Fe$_5$CoPt$_6$ (Immm); r²SCAN; theoretical energy band gap 0.00 eV
Zr$_4$VCrN$_6$ (C2/m); MACE-MPA-0 (machine-learned potential); Hill shear modulus 119.4 GPa; Young's modulus (Voigt–Reuss–Hill average) 306.2 GPa; ν (Hill average) 0.283; v$_L$ (polycrystal) 7.636 km s⁻¹; polycrystalline transverse sound velocity 4.203 km s⁻¹; Debye temperature Θ$_D$ from the average sound velocity 621.5 K
ordered AgInS$_{0.5}$Te$_{1.5}$ (C2); HSE; a-axis length 13.84 Å; cell length b 6.417 Å; c-axis lattice parameter 6.340 Å; crystal density 5.653 g/cm³; mean nearest-neighbour (NN) spacing 2.636 Å; angle β between the conventional lattice vectors a and c 116.1 degrees
ZrTi$_2$SnS$_8$ (P3m1); r2SCAN-L; m$_h$* (harmonic average over directions) 1.125 m0
RbNa$_2$ReO$_4$ (I-4); GGA-PBEsol (remark: doubtful); electron band mass 3.29 m0
ordered Cd$_{0.125}$Hg$_{0.375}$Zn$_{0.5}$S (P3m1); SOGGA; volume per atom 21.9 Å³ per atom
CoPdS2 (P-6m2); HSE; D(E) averaged from about 0.2 eV below to about 0.2 eV above E$_F$ 0.485 states/eV per atom; mean carrier speed at the Fermi energy 4.256 10⁵ m/s
Cs$_2$H$_2$Te (C2/c), ε$_{biax}$ = +2% in the (010) plane; PET-OMAD-S (machine-learned potential); volume per atom 33.5 Å³ per atom